DFT results

- AgF₄ in I4/mmm: PBE mass density 3.90 g cm⁻³, formation energy with respect to competing phases 41 meV per atom, crystal binding energy relative to isolated atoms 2.21 eV atom⁻¹, DOS at E_F 0.65 per eV per atom
- Zr₂NCl₂ in R3̄m: r2SCAN+rVV10 mass density 4.97 g cm⁻³, formation energy with respect to competing phases -3 meV per atom, crystal binding energy relative to isolated atoms 5.91 eV atom⁻¹, DOS at E_F 0.22 per eV per atom
- NiWO4 in P2/c: r²SCAN mass density 8.00 g cm⁻³, formation energy with respect to competing phases -59 meV per atom
- Fe₃GeN in I4/mcm, no spin: r²SCAN mass density 8.42 g cm⁻³, crystal binding energy relative to isolated atoms 4.29 eV atom⁻¹, DOS at E_F 1.326 per eV per atom
- NaPt₃Tl₂ in P6₃/mmc: r2SCAN+rVV10 mass density 13.33 g cm⁻³, formation energy with respect to competing phases 62 meV per atom, crystal binding energy relative to isolated atoms 4.22 eV atom⁻¹, DOS at E_F 0.43 per eV per atom
- LiNiO₂ in C2/c: r2SCAN+U mass density 4.86 g cm⁻³, formation energy with respect to competing phases 16 meV per atom [experiment: LiNiO2 (R-3m): density = 4.8 g/cm³]
- Li₄Ca₃Si₂N₆ in C2/m: r²SCAN mass density 2.86 g cm⁻³, formation energy with respect to competing phases 8 meV per atom, crystal binding energy relative to isolated atoms 4.53 eV atom⁻¹
- Rb2HgPdCl6 in I4/m: r2SCAN+rVV10 mass density 4.13 g cm⁻³, formation energy with respect to competing phases 13 meV per atom, crystal binding energy relative to isolated atoms 2.90 eV atom⁻¹
- LaTeI in Pnma: r2SCAN+D4 mass density 5.59 g cm⁻³
- ZrTi₂Ni₉ in R3̄m: r²SCAN mass density 8.34 g cm⁻³, formation energy with respect to competing phases 21 meV per atom, crystal binding energy relative to isolated atoms 5.18 eV atom⁻¹, DOS at E_F 0.23 per eV per atom
- Na₂FeF₆ in P3̄1m: r2SCAN+U mass density 3.17 g cm⁻³, formation energy with respect to competing phases 31 meV per atom
- antiperovskite Ni₃CdN: r2SCAN+rVV10 mass density 9.13 g cm⁻³, formation energy with respect to competing phases -115 meV per atom, crystal binding energy relative to isolated atoms 4.30 eV atom⁻¹, DOS at E_F 0.49 per eV per atom